DFT results

amorphous In-Zn-O with In:Zn = 1:5, O atom (bonded to 1 In and 3 Zn at 1.92 to 2.13 Å) (the lower in coupling of 2 such), defect-free, quenched sample 2 by LAK on r2SCAN geometries (remark: such values missed their lab check; a learned potential made the glass; the sign means little, as η is near 1) -> C_Q (e²qQ/h) of ¹⁷O -1.27 MHz
slab of Si(110) whose top-layer atoms are each capped with one H, etch step (*Si)SiF3 + HF(g) + NH3(g) → *SiH + NH3(g) + SiF4(g) (HF breaking the last Si-Si back bond, with NH3 as the proton's relay; once the site has reacted with 2 HF), 1.25 nm² cell by rev-vdW-DF2//r2SCAN+rVV10 (remark: r2SCAN+rVV10 missed its lab check on barriers) -> activation barrier (from an intermediate) 0.43 eV, transition state energy ETS referenced to the free reactants -0.41 eV, effective activation energy Ea,eff (largest rise from any state to any subsequent state, desorption included) 0.51 eV
interstitial B at the Σ11 (113)[1-10] symmetric tilt grain boundary in L12 Al3Sc, one solute atom per 1.11 nm² by RPBE (remark: not checked against measurements) -> minimum segregation energy over all sites, referenced to an interstitial site in bulk Al3Sc (negative = attractive) -1.29 eV
amorphous phase of In-Ga-Zn-O with 4:2:3 cation stoichiometry, In atom (bonded to 5 O; 3.66 Å from the defect) at interstitial H (charge +1; as a hydroxyl; nearest metals Ga at 2.4 Å, In at 2.7 Å, Ga at 2.8 Å, In at 2.8 Å and In at 2.8 Å) by HSE06 on r2SCAN geometries (remark: such values missed their lab check, which had only other elements; a learned potential made the glass) -> ¹¹⁵In nuclear quadrupole coupling constant (C_Q) 108 MHz
glassy InGaZnO4, Ga atom (bonded to 4 O; 3.46 Å from the defect) at an O vacancy (charge +2; the missing O was bonded to 1 Ga and 2 Zn; nearest metals Zn at 2.2 Å, Ga at 2.5 Å, Zn at 2.8 Å, Ga at 3.1 Å and Ga at 3.5 Å) by r2SCAN (remark: such values missed their lab check; a learned potential made the glass) -> C_Q(⁷¹Ga) 24.8 MHz, EFG asymmetry parameter η 0.21
F interstitial in a TaC(001)/monoclinic HfO2(001)/TaC(001) stack, 2.3 Å from the electrode's outer plane at interface 1, 7.5×10¹³ per cm² by r2SCAN (remark: one site in one model) -> Bader electrons gained by the electrode from the defect -0.47, minimum bond length at the F atom (F–Hf bond) 2.17 angstrom, atoms-in-molecules (AIM) net charge on the fluorine atom -0.82 e
CH3CNCH2* → CH2CNCH2* + H* on Al/Rh-terminated RhAl(110) by r2SCAN+rVV10//rev-vdW-DF2 (remark: not checked against measurements) -> energy of reaction with all species adsorbed separately -0.30 eV
hydroxylated monoclinic HfO2(001), with 7.6 bridging OH per nm², after replacing 0.9 OH per nm² by Br, 1.05 nm² cell by HSE06//r2SCAN+rVV10 -> modification-induced vacuum level shift, measured against the potential deep inside the slab 0.24 eV
SiH2I2 adsorbed on the Si-terminated CoSi2(111) surface by detailed balance with unit sticking on r2SCAN+rVV10//rev-vdW-DF2 (remark: the same calculation in rev-vdW-DF2 missed its lab check on binding energies) -> log10 of the rate constant for desorption in s⁻¹ at 200 °C 11.7, log10 of the rate constant for desorption in s⁻¹ at 300 °C 12.5, log10 of the rate constant for desorption in s⁻¹ at 400 °C 13.1
amorphous In-Ga-Zn oxide (In:Ga:Zn = 5:1:3), O atom (bonded to 2 In and 2 Zn at 1.92 to 2.34 Å), defect-free, quenched sample 1 by r2SCAN with semicore states (remark: such values missed their lab check; a learned potential made the glass) -> C_Q (e²qQ/h) of ¹⁷O -3.28 MHz
atomic F adsorbed on bare cubic TaN(100), distorted, coverage 0.65 per nm² by r2SCAN+rVV10 (remark: distant slab atoms move, so it may depend on the cell's size; the thin slab distorts; the surface is metastable, as it has a lower form) -> Q_Bader(adsorbate), net -0.71 e, work function shift upon adsorption 0.27 eV, size of the Hirshfeld-partitioned spin moment on the adsorbed species 0.00 μ_B
unmodified TiN (100) surface, ordered monolayer of the thiol C4H10S (R-SH → RS* + ½ H2, R = butyl), 3.2 molecules per nm², 2 per cell by r2SCAN+rVV10 on rev-vdW-DF2 geometries (remark: not checked against measurements) -> per-molecule reaction energy ΔEr (from the uncoated surface and gaseous reactant, ΔEr < 0 favorable) -1.62 eV, WF of the uncoated surface 2.79 eV
wurtzite-type Al0.67Sc0.33N(0001) capacitor with N-terminated HfN(111) electrodes at zero bias, 8 cation planes thick, ordered alloy with zigzag chains of the rarer cation, rock-salt HfN strained to fit the film, abrupt single-domain model by PBEsol with a finer k-mesh on r2SCAN+rVV10 geometries (remark: the same calculation in r2SCAN+rVV10 missed its lab check; an electrode reconstructed; includes any change in the interface's bonding) -> ferroelectric modulation of the electron barrier height (polarisation away from minus towards the electrode) 0.72 eV
hydroxylated α-cristobalite SiO2(101) (single silanols, 4.9 OH/nm²), C atom (in a molecule with no bond to the surface; bonded to H, N and 2 C; one of 2 alike) of intact adsorbed SiH3(NiPr2), coverage 0.61 per nm² by r2SCAN ΔSCF on r2SCAN+rVV10 geometries (remark: its lab check passed, but had no case like this) -> carbon 1s ionisation energy referred to the adsorbate-free surface's vacuum level after calibration against a single measured line 291.44 eV
amorphous organosilicate dielectric (SiCOH) averaging 0.33 methyl groups per silicon atom (simulated as Si30C10O55H30), reaction Si-O + H2 → Si-H + H-O of one molecule with one Si-O bond, at one 1.63 Å bond picked for a low product, with the attacked Si bonded to 3 O and 1 C, and the leaving O to 2 Si at an angle of 145° to the bond, at the transition state by r2SCAN+rVV10 (remark: the glass is a bond-switching model) -> Bader charge on Si at the site of attack 3.07 e, Bader charge on the leaving O atom -1.51 e, QTAIM charge of the molecule's attacking H atom -0.61 e, atoms-in-molecules (AIM) net charge of the transferred hydrogen 0.55 e
reaction Ru(PhEt)(chd)* + O* → Ru(PhEt)* + cyclo[CH(O)CH2CH2CHCHCH]* on Ru(0001), PhEt: ethylbenzene, chd: 1,3-cyclohexadiene by harmonic transition-state theory on RPBE//rev-vdW-DF2 (remark: the path may rise further; only an estimate, as no saddle converged) -> base-10 logarithm of the per-site forward rate constant in s⁻¹ at 200 °C and unit coverages -0.5, base-10 logarithm of the per-site forward rate constant in s⁻¹ at 300 °C and unit coverages 1.8, base-10 logarithm of the per-site forward rate constant in s⁻¹ at 400 °C and unit coverages 3.4, log₁₀(k_−1/s⁻¹), reverse step, per site with θ = 1 for each reacting adsorbate, T = 300 °C -7.9
amorphous In-Ga-O with In:Ga = 3:1, In atom (bonded to 6 O; 3.85 Å from the defect) at an O vacancy holding one H (charge +1; as H on metal; the missing O was bonded to 2 In and 2 Ga; nearest metals Ga at 2.0 Å, In at 2.1 Å, Ga at 2.3 Å, In at 2.7 Å and Ga at 3.3 Å) by LAK on r2SCAN geometries (remark: such values missed their lab check, which had only other elements; a learned potential made the glass) -> ¹¹⁵In nuclear quadrupole coupling constant (C_Q) -125 MHz
adsorbed cyclo-CH2CH2CH2CHCHCH on the (110) surface of tungsten by RPBE//rev-vdW-DF2 (remark: the same calculation in rev-vdW-DF2 missed its lab check) -> E_form using CH4 gas and H2 gas as references 5.90 eV
gas-phase reaction Mg(tBu)2 → MgH(tBu) + Me2C=CH2 by transition-state theory on ωB97M(2)//PBE0-D3(BJ) (remark: not checked against measurements) -> log10[k∞(200 °C)/s⁻¹] -2.2, log10[k∞(300 °C)/s⁻¹] 0.7, log10[k∞(400 °C)/s⁻¹] 2.7
the gas-phase reaction Ru(EtCp)(dmpd) + HF → Ru(dmpd)F + EtCpH, dmpd: 2,4-dimethylpentadienyl by CCSD(T)//PBE0-D3(BJ) (remark: not checked against measurements; the saddle lies below the separated products; the barrier from the reactants' complex may be much higher) -> enthalpy of activation at 298 K (one step, relative to separated reactants) 151.2 kJ mol⁻¹
(CH3)3CN on tetragonal WSi2(112) with Si termination by rev-vdW-DF2 -> shortest N-Si distance (adsorbate N, surface Si) 1.81 angstrom, shortest N-W distance (adsorbate N, surface W) 2.29 angstrom, maximum C-C bond length within the adsorbate 1.54 angstrom, r(C–N) within the adsorbate 1.53 angstrom
4H-SiC (space group P63mc), Mg on Si's site next to a vacancy of C, on the hexagonal site of Si and the quasi-cubic site of C, net spin 1 μB at charge +1 and 0 μB at charge 0 by HSE06 (remark: such energies were too low in their lab check) -> vertical PL energy, conduction band electron captured by the defect at q = +1 2.38 eV, vertical photoionization energy for electron emission from charge state 0 3.13 eV, vertical valence-band-to-defect transition energy, initial charge +1 0.76 eV
reaction hfac* → CHC(CF3)O* + CF3CO* on Rh(111), hfac: hexafluoroacetylacetonate by harmonic transition-state theory on RPBE//rev-vdW-DF2 -> log10(kf/s⁻¹) at 200 °C 7.7, log10(kf/s⁻¹) at 300 °C 8.7, log10(kf/s⁻¹) at 400 °C 9.5, log₁₀(k_−1/s⁻¹), reverse step, per site with θ = 1 for each reacting adsorbate, T = 300 °C 4.8
the aqueous oxidation of the Si-H bond of Si(SiH3)(SnH3)(OH)-H (a cluster model of SiGeSn) by peracetic acid, 3 further explicit waters, etchant at 1 mol/L, an alternative to the lowest path found, one-step oxidation by ωB97M-V/SMD//B3LYP-D4 (remark: this method missed its lab check; probably too high, as this functional overestimates saddles with a long O-O bond) -> ΔG‡ at 25 °C (maximum rise in G from the reactants or any prior minimum) 129.4 kJ mol⁻¹